DFT results

DFT-r2SCAN run on amorphous indium zinc oxide with an atomic In:Zn ratio of 2:1, In atom (bonded to 5 O and 1 H; to 5 O without the defect; 2.04 Å from the defect) at interstitial H (charge -1; as H on metal; nearest metals Zn at 1.7 Å, In at 2.0 Å, Zn at 2.5 Å, In at 3.1 Å and In at 3.3 Å) (remark: not checked against measurements; a learned potential made the glass; usually not the lowest form at this charge; includes a lasting rearrangement of the glass; without the cell's charged background, about 0.2 eV higher per unit of positive charge; with the core hole its sign may differ) finished: In 1s XPS binding energy shift (initial-state approximation) referenced to the mean of all In sites in the defect-free film = -0.42 eV, In 1s binding energy shift in the initial-state approximation, relative to the same atom without the defect = -0.15 eV
DFT-PBEsol run on (10-11)[1-210] symmetric tilt grain boundary in hcp Ru, 28-site bicrystal supercell, smallest width 2.7 Å, 14 Å between boundaries, stretched along the boundary normal at 0 K with lateral dimensions fixed, 450 eV energy cutoff (remark: not checked against measurements; usually a few % past an instability) finished: highest normal stress reached in ideal tensile deformation = 42.2 GPa